Simulation summary

- C₃H₄BrCdN₃S (space group P2₁/c, No. 14): r²SCAN+rVV10 shifted to the HSE06 gap refractive index at 589 nm (at 10° from c) 1.78, refractive index at 589 nm (along b) 1.95, refractive index at 589 nm (at 35° from a) 1.96
- Pt₁₂Pd₃Ir (space group P4/mmm, No. 123): r²SCAN interband ε2 (3 eV) 11, interband ε2 (5 eV) 4.4